First-principles data

r2SCAN+rVV10 predicts that the pristine monoclinic ZrO$_2$($\bar{1}$11) slab after adding 10.5 HF per nm² as adsorbate (cell area 1.33 nm²) (remark: a rebuilt layer, which a real surface needn't reach; from a provisional projection) has a mean ICOHP of the intact back bonds to O before the modification (surface Zr bonded to 1 F of the added atoms) of -3.84 eV and a mean ICOHP of the intact back bonds to O after the modification (surface Zr bonded to 1 F of the added atoms) of -3.91 eV.
HSE06 hybrid DFT predicts that an Al–F defect pair (Al$_{\mathrm{Ga}}$–F$_{\mathrm{i}}$) in InGaZnO$_4$ (#10) (Ga and Zn ordered in rows, charge +2, spin 3/2, about C1 symmetry, nucleus: In with 6 O at 2.13 to 2.27 Å, 3.31 Å from the atom with the most spin) (remark: the sign means little, as η is near 1) has a quadrupole coupling eQVzz/h of ¹¹⁵In of -148 MHz and a field-gradient asymmetry η of 0.99.
r2SCAN meta-GGA gives the Al$_3$Sc(111)/O-terminated α-quartz SiO$_2$(0001) coincidence interface with Cu substituted on Al sites (one solute per 0.87 nm² of interface, lattice-matched at 3:4 surface cells with a 30° twist, mismatch strain of 1.7% and 1.7% taken up by SiO$_2$) (remark: not checked against measurements; an idealized interface, with no sites tried inside the SiO2; the partner has distorted; a lower structure may exist; the solute relaxes over 1 Å off that site) a segregation energy from a substitutional site in bulk Al3Sc (negative if bound) (most stable site) of -0.89 eV.
harmonic transition-state theory on rev-vdW-DF2 gives the reaction Sc(C2H5)I2* → Sc(C2H4)I2* + H* on Al/Sc-terminated Al3Sc(111) (remark: this method missed its lab check on barriers; the barrier may be too low, as DFT didn't follow the whole path) a log10 of the forward rate constant in s⁻¹ (200 °C) of 6.1, a log10 of the forward rate constant in s⁻¹ (300 °C) of 7.3, a log10 of the forward rate constant in s⁻¹ (400 °C) of 8.2 and a log10 of the backward rate constant in s⁻¹ (300 °C, per site at unit coverages) of 7.8.
LAK on r2SCAN geometries gives a Zn atom (bonded to 4 O; 3.70 Å from the defect) at an O vacancy (charge +2; the missing O was bonded to 4 Zn; nearest metals Zn at 2.4 Å, Zn at 2.5 Å, Zn at 2.5 Å, Zn at 2.7 Å and Zn at 3.6 Å) in amorphous oxide of Ga and Zn in the atomic ratio 1:5 (remark: such values missed their lab check; a learned potential made the glass) a quadrupole coupling C_Q of ⁶⁷Zn of 19.8 MHz.
LAK on r2SCAN geometries gives a Ga atom (neighbours O at 1.82, 1.83 and 1.86 Å; nearest metal Ga at 3.03 Å; 1.84 Å from the defect) with the most spin in its sphere at an O vacancy (charge +1; the missing O was bonded to 3 Ga; nearest metals Ga at 1.7 Å, Ga at 1.8 Å, Ga at 1.9 Å, Zn at 3.5 Å and Zn at 3.5 Å) in amorphous InGaZnO_x (In/Ga/Zn molar ratio 1/3/2) (remark: a learned potential made the glass; this form is never the stable one in HSE06) a net s spin on the atom (in its PAW sphere) of 0.054 electrons, a net p spin on the atom (in its PAW sphere) of 0.085 electrons and a net d spin on the atom (in its PAW sphere) of 0.010 electrons.
r2SCAN+rVV10 predicts that SiMe3(OEt) adsorbed on Ru(0001), with a quarter layer of O in hcp hollows (2×2) (0.99 intact molecules per nm²) has a net Bader charge on the adsorbate of 0.06 e and a work function change on adsorption of -1.22 eV.
RPBE + dilute-defect thermodynamics with r2SCAN vibrations gives Si on W's site in W5Si3 (I4/mcm) (site of multiplicity 16 and symmetry m..) (remark: not checked against measurements) a log10 of the equilibrium concentration per lattice site at 400 °C (stoichiometric crystal) of -13.6, a log10 of the equilibrium concentration per lattice site at 400 °C (0.2 at.% excess Si) of -10.2 and a log10 of the equilibrium concentration per lattice site at 400 °C (0.2 at.% excess W) of -14.9.